Calculated properties

Formula, Symmetry, Theory, Result
orthorhombic VRbCl₅, Imm2, r²SCAN+U+rVV10, V atomic magnetic moment μ(V) 0.94 μB
cubic BiZnY₄, F4̄3m, DFT-r2SCAN, calculated Eg^SOC 0.00 eV
tetragonal Pt₃Mn₂Mg, P4/mmm, DFT-r2SCAN, number of electrons in occupied 3d states per Mn atom 5.5; normalized first moment of the occupied Mn 3d projected density of states about EF -3.45 eV; number of electrons in occupied 5d states per Pt atom 9.2; normalized first moment of the occupied Pt 5d projected density of states about EF -3.62 eV
tetradymite-type Hf₂PTe₂, R3̄m, r²SCAN+rVV10, number of electrons in occupied 5d states per Hf atom 3.1; number of electrons in occupied 3p states per P atom 3.8; normalized first moment of the occupied P 3p projected density of states about EF -4.38 eV; number of electrons in occupied 5s states per Te atom 1.8; normalized first moment of the occupied Te 5s projected density of states about EF -11.12 eV; number of electrons in occupied 5p states per Te atom 4.3
hexagonal Nb₂TaB₆, P6/mmm, DFT-r2SCAN, "perceptual lightness L* 87; CIELAB a* (+ red, − green) -3; CIE b* 4; CIELAB chroma C* 6"
Fe-1212 (FeCu₂YSr₂O₇), Ima2, r²SCAN+U shifted to the HSE06 gap, static refractive index n(0) 2.18; electronic dielectric constant 4.77; index of refraction at 589 nm 2.35; double refraction at long wavelengths 0.292; birefringence at 589 nm 0.450; Abbe number (νd) 7.3
NaCl-type TbSe, -, DFT-r2SCAN, Tb 5d contribution to N(EF) in states per eV per Tb atom 0.78; Se 4p contribution to N(EF) in states per eV per Se atom 0.080
Na4Ga3Si3O12Br, P-43n, DFT-r2SCAN, formation energy relative to the convex hull 0.0 meV atom⁻¹; cohesive energy 5.18 eV atom⁻¹; mass density 2.99 g/cm³
monoclinic LiSi₂As₃, Cc, DFT-r2SCAN, Si–As nearest-neighbor distance 2.30 Å; Li–As nearest-neighbor distance 2.44 Å
tetragonal SnTi₂ScN, P4/mmm, DFT-r2SCAN, DOS at the Fermi level (SOC included) 0.77 per eV per atom
tetragonal IrNi₂V, I4̄m2, DFT-r2SCAN, resistivity–mean free path product along the worst axis 12.9 ×10⁻¹⁶ Ω m²
monoclinic BiAgBa₄, C2/c, DFT-r2SCAN, density of electronic states at εF 0.70 per eV per atom